Cd3Sb2O6 [Pbam] by HSE06 → calculated smallest direct gap 3.67 eV, calculated electronic band gap E<sub>g</sub> with SOC included 3.66 eV
Li<sub>2</sub>SiTeO<sub>6</sub> [R3], neutral oxygen vacancy, O-rich growth conditions by r²SCAN+rVV10 → defect formation energy 2.93 eV
CuVMoO<sub>6</sub> (copper vanadium molybdenum oxide) [C2/m], (11-2) surface by r²SCAN+U+rVV10 → surface energy σ 0.60 J/m²
Ti<sub>3</sub>Cu<sub>4</sub>Sn<sub>4</sub> intermetallic [P-42m], (001) surface by r2SCAN → surface energy σ 1.66 J/m²
Ra<sub>2</sub>CeOsO<sub>6</sub> (radium cerium osmium oxide) [Fm-3m] by r2SCAN → formation energy -2.67 eV/atom
AuTaN<sub>2</sub> (gold tantalum nitride) [R-3m] by HSE06 → calculated energy band gap 0.82 eV
CoRh<sub>2</sub> intermetallic [P-6m2] by r2SCAN → total magnetic moment per atom 0.00 μ_B/atom
Cd3Sn2TeI6Br2 [P-3m1] by r²SCAN+rVV10 → shear modulus 9 GPa, modulus of elasticity in tension 24 GPa
Ra2InSb2F [P42/mcm], (100) surface by r2SCAN → valence band maximum below the vacuum level 3.53 eV
ZrTaC<sub>2</sub> (zirconium tantalum carbide) [I4<sub>1</sub>/amd] by r2SCAN → shear modulus 207 GPa, modulus of elasticity in tension 501 GPa
AlNbCl<sub>8</sub> (aluminum niobium chloride) [C2/c] by r²SCAN+rVV10 → D<sub>calc</sub> 2.77 g/cm3, signed distance to the hull of all other phases (positive above) 3 meV atom⁻¹, atomization energy per atom 3.79 eV/atom
Ba<sub>2</sub>AgAsS [P6<sub>3</sub>/mmc] by r²SCAN+rVV10 → volume per atom 29.5 Å³ per atom